Within r²SCAN, a titanium dopant on an iodine site (site 2 of 2) in a sheet of LiInI4O12 (1 in 8) is found to have a calculated largest energy gap near the Fermi level of 1.836 eV and a calculated E_gap (HOMO-LUMO) of 1.817 eV. Within BEEF-vdW, a neutral Ti vacancy (site 2 of 2) in ZrTi4Se10 in P-3m1 (45-atom cell) is found to have an average DOS within approximately ±0.4 eV of the Fermi level of 0.437 states/eV per atom.